Simulation summary

(CH3C5H4)Pt(CH3)3 adsorbed on a bare W(110) slab, coverage 0.88 per nm², intact by vdW-DF2 (remark: partly dissociated, with a bond stretched by over 18%; at best metastable, as a reacted form is lower in r2SCAN+rVV10) => shortest Pt(adsorbate)-W(surface) bond length 2.67 angstrom